DFT results

Task: estimate the DFT (r2SCAN) result for monoclinic Y$_3$IrGa$_3$ [C2/m, No. 12].
Answer: elastic stiffness constant C$_{44}$ 65.1 GPa, elastic stiffness constant C$_{55}$ 50.3 GPa, elastic stiffness constant C$_{66}$ 49.1 GPa, elastic stiffness constant C$_{15}$ -4.2 GPa, elastic stiffness constant C$_{25}$ 6.5 GPa and elastic stiffness constant C$_{35}$ -1.8 GPa

Q: What does r2SCAN+rVV10 give for monoclinic YAuGeTe$_3$ [P2$_1$/m, No. 11] (remark: elastically unstable)?
A: The elastic stiffness constant C$_{11}$ is 43.5 GPa, the elastic stiffness constant C$_{12}$ is 10.8 GPa, the elastic stiffness constant C$_{13}$ is 16.8 GPa, the elastic stiffness constant C$_{22}$ is 72.0 GPa, the elastic stiffness constant C$_{23}$ is 17.4 GPa and the elastic stiffness constant C$_{33}$ is 54.6 GPa.

Task: estimate the DFT (r2SCAN) result for BaPd(PO4)2 [C2/m].
Answer: elastic stiffness constant C$_{46}$ -10.2 GPa

Q: What does DFT (r2SCAN) give for tetragonal Ba$_2$Ag$_3$Ga$_4$Sn [P-4m2, No. 115]?
A: The elastic stiffness constant C$_{11}$ is 84.4 GPa, the elastic stiffness constant C$_{12}$ is 32.0 GPa, the elastic stiffness constant C$_{13}$ is 45.0 GPa, the elastic stiffness constant C$_{33}$ is 79.1 GPa, the elastic stiffness constant C$_{44}$ is 32.5 GPa and the elastic stiffness constant C$_{66}$ is 19.4 GPa.

Task: estimate the r2SCAN+U result for monoclinic BaCa$_2$CoF$_8$ [P2/m, No. 10].
Answer: elastic stiffness constant C$_{46}$ 2.0 GPa

Q: What does DFT (r2SCAN) give for tetragonal Y$_5$InGa$_2$ [I4/mcm, No. 140]?
A: The elastic stiffness constant C$_{11}$ is 112 GPa, the elastic stiffness constant C$_{12}$ is 29.2 GPa, the elastic stiffness constant C$_{13}$ is 44.8 GPa, the elastic stiffness constant C$_{33}$ is 81.9 GPa, the elastic stiffness constant C$_{44}$ is 50.0 GPa and the elastic stiffness constant C$_{66}$ is 41.4 GPa.

Q: What does DFT (r2SCAN) give for cubic Ba$_2$PtHfO$_6$ [Fm-3m, No. 225]?
A: The elastic stiffness constant C$_{11}$ is 356 GPa, the elastic stiffness constant C$_{12}$ is 89.3 GPa and the elastic stiffness constant C$_{44}$ is 85.8 GPa.

Task: estimate the r2SCAN+rVV10 result for Rb3AgSe2 [R-3c].
Answer: elastic stiffness constant C$_{11}$ 24.3 GPa, elastic stiffness constant C$_{12}$ 14.3 GPa, elastic stiffness constant C$_{13}$ 13.4 GPa, elastic stiffness constant C$_{33}$ 34.1 GPa, elastic stiffness constant C$_{44}$ 6.1 GPa and elastic stiffness constant C$_{14}$ 0.4 GPa

Task: estimate the DFT (r2SCAN) result for hexagonal Fe$_3$SnGe$_2$ [P6/mmm, No. 191].
Answer: elastic stiffness constant C$_{11}$ 226 GPa, elastic stiffness constant C$_{12}$ 79.9 GPa, elastic stiffness constant C$_{13}$ 53.5 GPa, elastic stiffness constant C$_{33}$ 224 GPa and elastic stiffness constant C$_{44}$ 40.1 GPa

Q: What does DFT (r2SCAN) give for trigonal MgZnW$_2$N$_4$ [P-3m1, No. 164]?
A: The elastic stiffness constant C$_{11}$ is 604 GPa, the elastic stiffness constant C$_{12}$ is 189 GPa, the elastic stiffness constant C$_{13}$ is 112 GPa, the elastic stiffness constant C$_{33}$ is 539 GPa, the elastic stiffness constant C$_{44}$ is 94.0 GPa and the elastic stiffness constant C$_{14}$ is 12.4 GPa.

Task: estimate the DFT (r2SCAN) result for orthorhombic Ru$_5$AuAl$_6$ [Immm, No. 71].
Answer: elastic stiffness constant C$_{44}$ 123 GPa, elastic stiffness constant C$_{55}$ 129 GPa and elastic stiffness constant C$_{66}$ 113 GPa

Q: What does DFT (r2SCAN) give for tetragonal TiPt$_5$Al [P4/mmm, No. 123]?
A: The elastic stiffness constant C$_{11}$ is 339 GPa, the elastic stiffness constant C$_{12}$ is 174 GPa, the elastic stiffness constant C$_{13}$ is 162 GPa, the elastic stiffness constant C$_{33}$ is 288 GPa, the elastic stiffness constant C$_{44}$ is 117 GPa and the elastic stiffness constant C$_{66}$ is 137 GPa.

Q: What does DFT (r2SCAN) give for monoclinic MnPt$_6$Al$_5$ [C2/m, No. 12]?
A: The elastic stiffness constant C$_{46}$ is -0.6 GPa.

Q: What does DFT (r2SCAN) give for RhPtSn4 [P4/mmm]?
A: The elastic stiffness constant C$_{11}$ is 158 GPa, the elastic stiffness constant C$_{12}$ is 87.2 GPa, the elastic stiffness constant C$_{13}$ is 85.0 GPa, the elastic stiffness constant C$_{33}$ is 160 GPa, the elastic stiffness constant C$_{44}$ is 36.6 GPa and the elastic stiffness constant C$_{66}$ is 37.2 GPa.

Q: What does r2SCAN+rVV10 give for monoclinic Er(NO$_3$)$_3$ [P2$_1$/c, No. 14]?
A: The elastic stiffness constant C$_{44}$ is 9.9 GPa, the elastic stiffness constant C$_{55}$ is 11.1 GPa, the elastic stiffness constant C$_{66}$ is 18.4 GPa, the elastic stiffness constant C$_{15}$ is -5.1 GPa, the elastic stiffness constant C$_{25}$ is -3.3 GPa and the elastic stiffness constant C$_{35}$ is -6.2 GPa.

Q: What does r2SCAN+U give for monoclinic K$_2$Co$_3$V$_2$O$_8$(OH)$_2$ [C2/m, No. 12]?
A: The elastic stiffness constant C$_{11}$ is 95.2 GPa, the elastic stiffness constant C$_{12}$ is 35.5 GPa, the elastic stiffness constant C$_{13}$ is 46.3 GPa, the elastic stiffness constant C$_{22}$ is 138 GPa, the elastic stiffness constant C$_{23}$ is 54.3 GPa and the elastic stiffness constant C$_{33}$ is 156 GPa.

Q: What does DFT (r2SCAN) give for tetragonal strontium lanthanum gallate [I4mm, No. 107]?
A: The elastic stiffness constant C$_{11}$ is 251 GPa, the elastic stiffness constant C$_{12}$ is 84.7 GPa, the elastic stiffness constant C$_{13}$ is 121 GPa, the elastic stiffness constant C$_{33}$ is 248 GPa, the elastic stiffness constant C$_{44}$ is 85.8 GPa and the elastic stiffness constant C$_{66}$ is 87.7 GPa.

Q: What does DFT (r2SCAN) give for orthorhombic SrMg$_4$Ga$_2$ [Cmmm, No. 65]?
A: The elastic stiffness constant C$_{44}$ is 38.0 GPa, the elastic stiffness constant C$_{55}$ is 31.9 GPa and the elastic stiffness constant C$_{66}$ is 35.7 GPa.

Q: What does DFT (r2SCAN) give for orthorhombic Sc$_3$Co$_2$Ge$_7$ [Cmmm, No. 65]?
A: The elastic stiffness constant C$_{44}$ is 25.3 GPa, the elastic stiffness constant C$_{55}$ is 47.9 GPa and the elastic stiffness constant C$_{66}$ is 30.6 GPa.

Q: What does DFT (r2SCAN) give for tetragonal BaFe$_2$Se$_4$ [I4/m, No. 87]?
A: The elastic stiffness constant C$_{11}$ is 44.2 GPa, the elastic stiffness constant C$_{12}$ is 26.0 GPa, the elastic stiffness constant C$_{13}$ is 10.6 GPa, the elastic stiffness constant C$_{33}$ is 61.6 GPa, the elastic stiffness constant C$_{44}$ is 12.8 GPa and the elastic stiffness constant C$_{66}$ is 20.5 GPa.

Q: What does DFT (r2SCAN) give for tetragonal strontium copper tellurate [I4/m, No. 87]?
A: The elastic stiffness constant C$_{16}$ is 7.6 GPa.

Q: What does r2SCAN+U give for CaLaCrWO6 [Pc]?
A: The elastic stiffness constant C$_{44}$ is 74.6 GPa, the elastic stiffness constant C$_{55}$ is 51.6 GPa, the elastic stiffness constant C$_{66}$ is 104 GPa, the elastic stiffness constant C$_{15}$ is -1.0 GPa, the elastic stiffness constant C$_{25}$ is 6.9 GPa and the elastic stiffness constant C$_{35}$ is 5.9 GPa.

Q: What does DFT (r2SCAN) give for monoclinic WRh$_6$Pt [C2/m, No. 12]?
A: The elastic stiffness constant C$_{11}$ is 475 GPa, the elastic stiffness constant C$_{12}$ is 224 GPa, the elastic stiffness constant C$_{13}$ is 161 GPa, the elastic stiffness constant C$_{22}$ is 428 GPa, the elastic stiffness constant C$_{23}$ is 220 GPa and the elastic stiffness constant C$_{33}$ is 472 GPa.

Q: What does DFT (r2SCAN) give for tetragonal RbAu$_4$In$_2$ [I4/mcm, No. 140]?
A: The elastic stiffness constant C$_{11}$ is 78.9 GPa, the elastic stiffness constant C$_{12}$ is 36.0 GPa, the elastic stiffness constant C$_{13}$ is 60.2 GPa, the elastic stiffness constant C$_{33}$ is 175 GPa, the elastic stiffness constant C$_{44}$ is 13.5 GPa and the elastic stiffness constant C$_{66}$ is 20.5 GPa.

Task: estimate the DFT (r2SCAN) result for orthorhombic CaLa$_2$Ru$_6$P$_6$ [Immm, No. 71].
Answer: elastic stiffness constant C$_{44}$ 43.8 GPa, elastic stiffness constant C$_{55}$ 140 GPa and elastic stiffness constant C$_{66}$ 49.8 GPa

Q: What does DFT (r2SCAN) give for Y(IO3)3 [P21/c]?
A: The elastic stiffness constant C$_{11}$ is 101 GPa, the elastic stiffness constant C$_{12}$ is 11.4 GPa, the elastic stiffness constant C$_{13}$ is 12.6 GPa, the elastic stiffness constant C$_{22}$ is 38.0 GPa, the elastic stiffness constant C$_{23}$ is 12.0 GPa and the elastic stiffness constant C$_{33}$ is 56.9 GPa.

Task: estimate the r2SCAN+rVV10 result for monoclinic BiSnBS$_4$ [P2$_1$, No. 4].
Answer: elastic stiffness constant C$_{46}$ -0.1 GPa

Q: What does r2SCAN+rVV10 give for orthorhombic HgCdSe$_2$ [Pmn2$_1$, No. 31]?
A: The elastic stiffness constant C$_{44}$ is 20.6 GPa, the elastic stiffness constant C$_{55}$ is 20.6 GPa and the elastic stiffness constant C$_{66}$ is 7.1 GPa.

Q: What does DFT (r2SCAN) give for tetragonal AgIn$_8$ [I4/mmm, No. 139]?
A: The elastic stiffness constant C$_{11}$ is 52.7 GPa, the elastic stiffness constant C$_{12}$ is 43.4 GPa, the elastic stiffness constant C$_{13}$ is 39.1 GPa, the elastic stiffness constant C$_{33}$ is 61.1 GPa, the elastic stiffness constant C$_{44}$ is 4.5 GPa and the elastic stiffness constant C$_{66}$ is 5.9 GPa.

Task: estimate the DFT (r2SCAN) result for orthorhombic potassium trifluoroargentate(II) [Pnma, No. 62].
Answer: elastic stiffness constant C$_{11}$ 55.8 GPa, elastic stiffness constant C$_{12}$ 35.9 GPa, elastic stiffness constant C$_{13}$ 41.1 GPa, elastic stiffness constant C$_{22}$ 96.5 GPa, elastic stiffness constant C$_{23}$ 41.9 GPa and elastic stiffness constant C$_{33}$ 57.9 GPa

Q: What does r2SCAN+rVV10 give for monoclinic Y$_6$SnAs$_2$Te$_3$ [C2/m, No. 12]?
A: The elastic stiffness constant C$_{46}$ is -9.0 GPa.

Task: estimate the r2SCAN+rVV10 result for monoclinic Au$_2$SbF$_8$ [C2/m, No. 12].
Answer: elastic stiffness constant C$_{46}$ 0.8 GPa